When Cu substituting for Mg (site 2 of 3) in Mg₃Zn₅O₈ in Pm, #6 (1 of 6 replaced) is calculated with DFT (PBEsol), the cell spin magnetic moment is 0.999 μB and the max. atomic spin moment ms is 0.574 μB.
We ran r2SCAN meta-GGA on a neutral Cd-on-Te antisite defect in wurtzite cadmium(II) telluride (36-atom simulation cell) (remark: doubtful) and found that its cell spin magnetic moment is 0.476 μB and its max. atomic spin moment ms is 0.038 μB.
When Al substituting for Sn in Ba₂ZrSnO₆ in Fm-3m, #225 (1 of 4 replaced) is calculated with r2SCAN meta-GGA, the cell spin magnetic moment is 1 μB and the max. atomic spin moment ms is 0.115 μB.
We ran HSE06@PBE on a nanosheet of Ga₄N₃Cl₃ in Cm, #8 (number of layers: 1) (remark: doubtful) and found that its EA is 4.22 eV.
We ran RPBE on a (10-10)-oriented surface of HfNi₂Sb in P6₃/mmc, #194 (film 3.7 angstroms in thickness) and found that its mean density of states in a window of roughly ±0.2 eV centred on EF is 1.088 states/eV per atom.
When a nanosheet of HfSTe in P3m1, #156 (number of layers: 1) is calculated with PBE+D3(BJ) (remark: doubtful), the workfunction is 4.60 eV.
When a nanosheet of InSbTe₃ in R3m, #160 (number of layers: 1) is calculated with PBE+D3(BJ), the E_form is -0.10 eV atom⁻¹.
When AgCuIn₄ in I422, #97 is calculated with PET-OMAD-S (machine-learned potential), the Hill-averaged shear modulus GH is 16.68 GPa, the Hill-averaged Young's modulus is 46.14 GPa, the elastic modulus C11 is 92.00 GPa, the elastic modulus C12 is 49.95 GPa, the elastic modulus C13 is 53.86 GPa and the elastic modulus C33 is 92.05 GPa.